| formula | symmetry | case | theory | result |
|---|---|---|---|---|
| NiCu2Al intermetallic | F-43m | using the PtCu2Al cell parameters | vdW-DF-C09 | average DOS within approximately ±0.2 eV of the Fermi level 0.433 states/eV per atom; average Fermi velocity 7.756 10⁵ m/s; largest on-site spin moment 0.000 μ_B |
| Hg4S2SeTe | Amm2 | - | GGA-PBEsol | E_f -0.17 eV atom⁻¹ |
| rubidium lithium copper bromide RbLiCu2Br4 | I222 | - | HSEsol | calculated lowest direct band-gap energy E_dir 4.383 eV; reciprocal of the direction-averaged inverse hole effective mass 1.054 m_e; G_VRH 5.07 GPa; Young's modulus (Voigt–Reuss–Hill average) 13.22 GPa; ν (Hill average) 0.304; longitudinal sound velocity v_l (polycrystalline) 2.150 km/s |
| Ba2CuAuO4 | P4/mmm | - | HSE | lowest optical phonon frequency at Γ (imaginary shown as negative) 69.23 cm^-1 |
| CdCaSrAsP | Cmc2_1 | - | SevenNet-0+D3(BJ) (machine-learned potential) | V/N 25.0 Å3/atom |
| barium manganese tin antimonide BaMnSnSb | Cmcm | - | r²SCAN | magnetic moment 1.05 μB per atom |
| niobium oxide NbO | R-3m | - | SOGGA | average DOS within approximately ±0.2 eV of the Fermi level 0.451 states/eV per atom; average Fermi velocity 7.503 10⁵ m/s |
| niobium titanium silicide NbTiSi | I4/mmm | - | HSE03 | average DOS within approximately ±0.4 eV of the Fermi level 0.510 states/eV per atom |